Simulation summary

Formula, Space group, Method, Remark, Excess enthalpy over a mechanical mixture of Pmm2 Ga3AlSb3N and Pmm2 Ga3AlP3N [meV per atom]
Ga3AlSb2PN, #6, BLYP, doubtful: it includes the strain energy of another functional's geometry, 19.99